A substitutional Ti impurity at the Hf site in a sheet of HfS2 (6.25% Ti) was studied in DFT-HSE06, where its height between the outermost atoms equals 2.892 Å, its mean distance from the doped site to its 6 nearest neighbours equals 2.450 Å and its change in area per atom equals -0.732 %.